Computed values

monoclinic Al3InZn2O8 [Cm]
functional: DFT-PBE
average nearest-neighbor distance around Al (CN = 5): 1.917 Å